r²SCAN ΔSCF on r²SCAN+rVV10 geometries gives a surface Hf atom (bonded to 5 O and F, and to O of the adsorbate; 3.4 Å below the adsorbate-free surface's top heavy atom) beside intact adsorbed MoO2Cl2 on a-HfO2 (6.7 F/nm²) (adsorbate coverage of 0.84 per nm²) (remark: its lab check passed, but had no case like this; one small patch, and a learned potential made the glass; the surface is metastable, as it has a lower form; at best metastable, as a reacted form is lower; less sure for a transition metal in a compound) a core-level Hf 4f7/2 binding-energy shift (relative to the substrate's own line) of 0.50 eV, an initial-state part of the Hf 4f7/2 shift (relative to the substrate's own line) of 0.46 eV and a final-state (screening) part of the Hf 4f7/2 shift (relative to the substrate's own line) of 0.04 eV. r²SCAN ΔSCF predicts that a Zn atom (with a share of the trapped electrons; neighbours O at 1.99, 2.02 and 2.03 Å; nearest metal Zn at 2.61 Å; 1.51 Å from the defect) at an O vacancy (charge 0; the missing O was bonded to 4 Zn; nearest metals Zn at 1.5 Å, Zn at 1.6 Å, Zn at 1.9 Å, Zn at 2.2 Å and Zn at 3.1 Å) in amorphous Ga-Zn oxide (Ga:Zn = 1:2) (remark: not checked against measurements; a learned potential made the glass) has a core-level Zn 2p binding-energy shift (relative to its element's mean in the defect-free film) of 0.20 eV. DD-PBE0 on HSE06 geometries predicts that Os on Al's site in α-Al2O3 (R-3c) (charge +3, spin 1, about C1 symmetry, nucleus: Al with 6 O at 1.79 to 2.10 Å, 2.92 Å from the atom with the most spin) has a quadrupole coupling eQVzz/h of ²⁷Al of -4.39 MHz and a net spin on the atom (in its Voronoi cell) of 0.004 electrons. DFT-r2SCAN gives Sc on Ta's site in Aurivillius-phase SrBi2Ta2O9 (Cmc21) a Bader charge of the Sc atom (defect charge 0) of 2.08 e and a Bader charge of the Sc atom (defect charge -2) of 2.12 e. DFT-r2SCAN gives an ordered alloy formed by replacing 1 out of every 8 As atoms with C in As1 Ga1 (F-43m) (charge-neutral Ga8As7C cell with F-43m symmetry) (remark: good to about 1 Å³) a volume change per C atom (from the pure host) of -26.3 Å³. r²SCAN+rVV10//rev-vdW-DF2 gives the reaction Al(CH3CH(CH2)CH3)3* → Al(CH3CH(CH2)CH3)2* + CH3CH(CH2)CH3* on Al-terminated RuAl(100) precovered with 1.9 Me-amd per nm² (1.61 nm² cell, Me-amd: N,N'-dimethylacetamidinate) (remark: the same calculation in rev-vdW-DF2 missed its lab check on clean surfaces' barriers; the barrier may be far too high, as the path may not begin at the reactant's lowest pose; the saddle has no imaginary mode on a rigid slab) an activation barrier from the adsorbed reactant of 0.80 eV. r²SCAN with semicore states predicts that a Ga atom (bonded to 4 O at 1.83 to 1.88 Å) (the higher in coupling of 2 such) in amorphous InGaZnO_x (In/Ga/Zn molar ratio 2/3/1) (defect-free, melt-quenched sample 8) (remark: such values missed their lab check; a learned potential made the glass) has a quadrupole coupling C_Q of ⁷¹Ga of 22.4 MHz. RPBE on r²SCAN+rVV10 geometries predicts that a short-circuited VN(001)/PbTiO3(001)/VN(001) heterostructure with PbTiO3 in the tetragonal P4mm phase (16 cation planes, TiO2-terminated bottom and PbO-terminated top, rock-salt VN electrodes strained to the film, abrupt single-domain model) (remark: not checked against measurements; the electrode is strained by up to 5.3%; sensitive to spin; carriers spilled into the film in r2SCAN+rVV10, so barriers and fields reflect a pinned band edge, not the interface; electrons in the film probably pin an interface's barrier; sensitive to the k-mesh; such voltages were far off in lab checks, mostly with the wrong sign) has a built-in voltage (top electron barrier minus bottom, at zero displacement field) of -0.04 V. HSE06 ΔSCF on r²SCAN geometries gives a Ta substitutional on Zr next to a Ge substitutional on Zr in monoclinic ZrO2 (charge +1, atom: Ge with 6 O at 1.86 to 2.17 Å, part of the defect) (remark: such values missed their lab check) a core-level Ge 2p binding-energy shift (relative to Ge on Zr's site at charge 0) of 0.17 eV. DFT-r2SCAN predicts that a F substitutional on O in N2 O1 Si2 (Cmc21) (N↑ − N↓ equivalent to 1 μB at q = 0 and 0 μB at q = -1, higher-lying local minimum at q = 0) (remark: one charge is never the lowest (negative U); it has rearranged away from the named sites; one vibration describes it poorly; such barriers missed their lab check, and real ones can be far lower) has a classical capture barrier from the configuration-coordinate curves (electron capture at charge 0) of 0.00 eV, a Marcus capture barrier (electron capture at charge 0) of 0.06 eV and a Marcus capture barrier (hole capture at charge -1) of 0.00 eV. rev-vdW-DF2 predicts that Hf(NH3)I4* on Hf/N-terminated HfN(100) has a net Bader charge on the adsorbate of -0.87 e, a work function change on adsorption (one adsorbate per 1.03 nm²) of -0.02 eV and a highest harmonic wavenumber of the adsorbate of 3449 cm-1. r²SCAN+rVV10 predicts that a surface Ir atom (bonded to 9 Ir, and to Br and Ti of the adsorbate; 0.1 Å above the adsorbate-free surface's top heavy atom; one of 3 alike) beside intact adsorbed TiBr4 on uncovered (111) face of iridium (adsorbate coverage of 0.98 per nm²) has a shortest bond length Ir-Ir of 2.70 Å, a longest bond length Ir-Ir of 2.78 Å, a bond length Ir-Br (to the adsorbate) of 2.54 Å and a bond length Ir-Ti (to the adsorbate) of 3.30 Å. r²SCAN+rVV10//rev-vdW-DF2 gives Zr(CH3O)(MeCp)2(CH3) adsorbed on Si-terminated ZrSi2(021) (axes c < a < b) (remark: the same calculation in rev-vdW-DF2 missed its lab check) an adsorption energy (negative if bound) of -1.62 eV and a formation energy (against Zr(s), CH4(g), H2O(g) and H2(g)) of 11.06 eV. r²SCAN+rVV10 predicts that the band of the symmetric C-H stretch of CH3 bonded to Si (one mode per cell) at the reacting site after the step SiH3CH3(g) → SiH3* + CH3* (at two bonded surface atoms (bare Si and bare Si)) on otherwise hydrogen-terminated Si(110) surface (in-plane cell area of 1.3 nm²) (remark: the product may have lower forms) has a harmonic wavenumber of 3016 cm-1, an anharmonic wavenumber (Morse estimate) of 2887 cm-1 and a harmonic wavenumber with D in place of H of 2164 cm-1. ωB97M-V/SMD//B3LYP-D4 gives the aqueous cleavage of the Si-N bond of Si(NHSiH3)(OH)2-NHSiH3 (a cluster model of silicon nitride) by HO2⁻ (keeping its O-O bond) (3 further explicit waters, etchant at 1 mol/L, associative path) (remark: this method missed its lab check) an electronic energy of the product complex relative to the separated reactants of -86.5 kJ/mol. PBEsol on HSE06 geometries predicts that Co on Ti's site in anatase TiO2 (I41/amd) (charge +2, spin 3/2, about C1 symmetry, nucleus: Co with 6 O at 1.76 to 1.93 Å, part of the defect and with the most spin) (remark: a lower, rearranged state exists; another electronic state than HSE06's) has a net spin on the atom (in its Voronoi cell) of 1.125 electrons.